Simulation summary

According to TASK, SnHfS3Se in #44 has a computed minimum vertical band gap of 0.993 eV.

According to r2SCAN, BaSr5S2Te2Se2 in Pm has a volumetric mass density of 4.407 g/cm³, a mean NN distance of 3.152 Å, a length of lattice vector a of 7.849 Å, a cell parameter along the b axis of 4.539 Å, a lattice parameter c of 11.13 Å and a β angle of the conventional unit cell of 90.23 deg.